Computed values

β-quartz silica by PBEsol -> energy relative to the C2/c structure 8.80 meV/atom